Calculated properties

Formula, Symmetry, Case, Functional, Result
Zr₃Sc₂N₄, "C2/m, no. 12", -, r2SCAN, Wulff-averaged surface energy 1.53 J/m^2; largest {hkl} Wulff area fraction 66 %; flatness of the equilibrium crystal shape 1.012; elongation of the equilibrium crystal habit 1.08; sphericity of the Wulff shape 0.82; E_f of a 5 nm nanoparticle -1.647 eV/atom
SrPt3Ag2, P6/mmm, face: (1 0 2), r2SCAN, Wulff-averaged surface energy 1.26 J/m^2; largest {hkl} Wulff area fraction 31 %; flatness of the equilibrium crystal shape 1; elongation of the equilibrium crystal habit 1.08; sphericity of the Wulff shape 0.97; E_f of a 5 nm nanoparticle -0.279 eV/atom
IrTmO₄, "P2/c, no. 13", -, r2SCAN, Wulff-averaged surface energy 1.19 J/m^2; largest {hkl} Wulff area fraction 37 %; flatness of the equilibrium crystal shape 1.18; elongation of the equilibrium crystal habit 1.27; sphericity of the Wulff shape 0.92; E_f of a 5 nm nanoparticle -1.973 eV/atom
Cu₂Sc, "I4/mmm, no. 139", -, PBEsol, Wulff-averaged surface energy 1.648 J/m^2; largest {hkl} Wulff area fraction 30 %; flatness of the equilibrium crystal shape 1; elongation of the equilibrium crystal habit 1.14; sphericity of the Wulff shape 0.94; E_f of a 5 nm nanoparticle -0.063 eV/atom
V₂NbC, "P6₃/mmc, no. 194", -, r2SCAN, Wulff-averaged surface energy 2.593 J/m^2; largest {hkl} Wulff area fraction 31 %; flatness of the equilibrium crystal shape 1.01; elongation of the equilibrium crystal habit 1; sphericity of the Wulff shape 0.95; E_f of a 5 nm nanoparticle -0.046 eV/atom
Ni₃Fe₄, "I4/mmm, no. 139", -, r2SCAN, Wulff-averaged surface energy 2.47 J/m^2; largest {hkl} Wulff area fraction 37 %; flatness of the equilibrium crystal shape 1; elongation of the equilibrium crystal habit 1.012; sphericity of the Wulff shape 0.96; E_f of a 5 nm nanoparticle 0.135 eV/atom
ordered ZnTe₀.₈Se₀.₂, "I4̄, no. 82", -, r2SCAN+rVV10, Wulff-averaged surface energy 0.46 J/m^2; largest {hkl} Wulff area fraction 67 %; flatness of the equilibrium crystal shape 1; elongation of the equilibrium crystal habit 1; sphericity of the Wulff shape 0.90; E_f of a 5 nm nanoparticle -0.482 eV/atom
SnHgAs₂, "I4̄2d, no. 122", face: (1 0 2), r2SCAN+rVV10, Wulff-averaged surface energy 0.57 J/m^2; largest {hkl} Wulff area fraction 42 %; flatness of the equilibrium crystal shape 1; elongation of the equilibrium crystal habit 1.03; sphericity of the Wulff shape 0.96; E_f of a 5 nm nanoparticle 0.091 eV/atom
Sc4GaTe, P4/nmm, -, r2SCAN+rVV10, Wulff-averaged surface energy 1.23 J/m^2; largest {hkl} Wulff area fraction 34 %; flatness of the equilibrium crystal shape 1.081; elongation of the equilibrium crystal habit 1; sphericity of the Wulff shape 0.95; E_f of a 5 nm nanoparticle -0.498 eV/atom
orthorhombic InLaO₃, "Pnma, no. 62", -, PBEsol, Wulff-averaged surface energy 1.08 J/m^2; largest {hkl} Wulff area fraction 60 %; flatness of the equilibrium crystal shape 1.01; elongation of the equilibrium crystal habit 1.04; sphericity of the Wulff shape 0.93; E_f of a 5 nm nanoparticle -2.449 eV/atom
Ruddlesden-Popper Sr3Mo2O7, I4/mmm, face: (0 0 1), PBEsol, Wulff-averaged surface energy 1.03 J/m^2; largest {hkl} Wulff area fraction 39 %; flatness of the equilibrium crystal shape 1.31; elongation of the equilibrium crystal habit 1; sphericity of the Wulff shape 0.88; E_f of a 5 nm nanoparticle -2.437 eV/atom
MgCN₂, "I4̄2d, no. 122", -, r2SCAN, Wulff-averaged surface energy 0.71 J/m^2; largest {hkl} Wulff area fraction 40 %; flatness of the equilibrium crystal shape 1; elongation of the equilibrium crystal habit 2.13; sphericity of the Wulff shape 0.883; E_f of a 5 nm nanoparticle -0.584 eV/atom
TaO, "Pm3̄m, no. 221", -, PBEsol, Wulff-averaged surface energy 2.049 J/m^2; largest {hkl} Wulff area fraction 51 %; flatness of the equilibrium crystal shape 1; elongation of the equilibrium crystal habit 1; sphericity of the Wulff shape 0.92; E_f of a 5 nm nanoparticle -1.864 eV/atom
chalcopyrite AlCuSe₂, "I4̄2d, no. 122", -, r2SCAN+rVV10, Wulff-averaged surface energy 0.635 J/m^2; largest {hkl} Wulff area fraction 39 %; flatness of the equilibrium crystal shape 1; elongation of the equilibrium crystal habit 1.23; sphericity of the Wulff shape 0.92; E_f of a 5 nm nanoparticle -0.627 eV/atom
Y4HgS2, Cmcm, -, PBEsol, Wulff-averaged surface energy 1.028 J/m^2; largest {hkl} Wulff area fraction 50 %; flatness of the equilibrium crystal shape 1.03; elongation of the equilibrium crystal habit 1.08; sphericity of the Wulff shape 0.90; E_f of a 5 nm nanoparticle -1.249 eV/atom
LiTiNbO5, Pnma, -, r2SCAN, Wulff-averaged surface energy 0.77 J/m^2; largest {hkl} Wulff area fraction 43 %; flatness of the equilibrium crystal shape 1.13; elongation of the equilibrium crystal habit 1.02; sphericity of the Wulff shape 0.89; E_f of a 5 nm nanoparticle -2.894 eV/atom
V2MoRu, Fm-3m, -, PBEsol, Wulff-averaged surface energy 3.236 J/m^2; largest {hkl} Wulff area fraction 47 %; flatness of the equilibrium crystal shape 1; elongation of the equilibrium crystal habit 1; sphericity of the Wulff shape 0.97; E_f of a 5 nm nanoparticle 0.076 eV/atom
NbGeAs, "P4/nmm, no. 129", -, PBEsol, Wulff-averaged surface energy 1.41 J/m^2; largest {hkl} Wulff area fraction 43 %; flatness of the equilibrium crystal shape 1.189; elongation of the equilibrium crystal habit 1; sphericity of the Wulff shape 0.93; E_f of a 5 nm nanoparticle -0.343 eV/atom
Sc₅BSe₄, "C2/m, no. 12", -, r2SCAN, Wulff-averaged surface energy 0.74 J/m^2; largest {hkl} Wulff area fraction 64 %; flatness of the equilibrium crystal shape 1.007; elongation of the equilibrium crystal habit 1.12; sphericity of the Wulff shape 0.84; E_f of a 5 nm nanoparticle -1.514 eV/atom
Ho5BTe4, C2/m, -, r2SCAN, Wulff-averaged surface energy 0.62 J/m^2; largest {hkl} Wulff area fraction 64 %; flatness of the equilibrium crystal shape 1.014; elongation of the equilibrium crystal habit 1.17; sphericity of the Wulff shape 0.85; E_f of a 5 nm nanoparticle -1.228 eV/atom
Be₂ZnS₃, "Cmc2₁, no. 36", -, r2SCAN+rVV10, Wulff-averaged surface energy 0.85 J/m^2; largest {hkl} Wulff area fraction 23 %; flatness of the equilibrium crystal shape 1.01; E_f of a 5 nm nanoparticle -1.025 eV/atom
ZrMnFe, Cmcm, -, r2SCAN, Wulff-averaged surface energy 2.052 J/m^2; flatness of the equilibrium crystal shape 1.03; elongation of the equilibrium crystal habit 1.05; sphericity of the Wulff shape 0.96; E_f of a 5 nm nanoparticle 0.123 eV/atom
ZnBa₂TeO₆, "C2/m, no. 12", -, r2SCAN+rVV10, Wulff-averaged surface energy 1.15 J/m^2; largest {hkl} Wulff area fraction 37 %; flatness of the equilibrium crystal shape 1.03; elongation of the equilibrium crystal habit 1.37; sphericity of the Wulff shape 0.908; E_f of a 5 nm nanoparticle -2.155 eV/atom
V₅B₆, "Cmmm, no. 65", -, r2SCAN, Wulff-averaged surface energy 3.416 J/m^2; flatness of the equilibrium crystal shape 1.03; elongation of the equilibrium crystal habit 1.08; sphericity of the Wulff shape 0.92; E_f of a 5 nm nanoparticle -0.650 eV/atom